Calculated properties

Formula & Case & Theory & Remark & Thermodynamically stable charge state for all Fermi levels in the gap of amorphous In$_{2}$O$_{3}$ [e] \\
\hline
an O vacancy with added H near the interface of amorphous HfO2 on amorphous In2O3 & 0.0 Å into the amorphous HfO2 from interface 1 & HSE06 & one site in one model; shallow levels aren't counted; the passivant doesn't stay bonded at the defect; includes a wider rearrangement of the stack; its depth differs with its charge & 3 \\